First-principles data

Task: estimate the HSE06 result for ZnRb<sub>2</sub>GeSe<sub>4</sub> (I-42m, No. 121) (remark: without LO-TO splitting).
Answer: maximum zone-center phonon frequency (no LO-TO splitting) 290 1/cm